First-principles data

AM05 predicts that L12 Ni₃In has a density of states within about 0.4 eV of the Fermi energy of 1.179 states/eV per atom, a near-E_F spin polarization of -27.51 % and a largest atomic spin magnetic moment of 0.241 Bohr magnetons.
PBEsol+DMFT predicts that a vanadium dopant on a Ti site in strontium titanium rhodium oxide (Sr₃Ti₂RhO₉) in P-3m1 (1 in 6) has a largest local d moment surviving at long times in the paramagnet of 0.467 Bohr magnetons and a largest unscreened (instantaneous) d-shell local moment of 1.433 Bohr magnetons.
DFT-PBEsol predicts that In₂TeS in Pmn2₁ has a V/N of 27 Å3/atom.
OFR2 predicts that a neutral Na vacancy in Na2Pd3O4 in Immm (36-atom cell, from the pure elements) (remark: doubtful: it includes the strain energy of another functional's geometry) has a formation energy E_f of 2.2 eV.
DFT-r2SCAN predicts that a (10-10) thin film of CaSn₂ intermetallic (about 12 Å thick) (remark: doubtful) has a work function Φ of 4.5 eV.
DFT-r2SCAN gives a neutral vacant Rb site (Va_Rb) in Rb₂PdSSe in Imm2 (35-atom cell, from the pure elements) a formation energy E_f of 2.6 eV.
DFT-r2SCAN gives Ba4SnGeO8 in Pm a directionally averaged hole effective mass (harmonic mean) of 1.228 m_0 and a ΔE_mix vs. Ama2 Ba₂GeO₄ and Ama2 Ba₂SnO₄ of 5.808 meV per atom.
DFT-PBEsol gives the (100) surface plane of barium gold zinc silicide (BaAuZn₂Si) in I4mm (6.6 Å film) a work function Φ of 3.5 eV.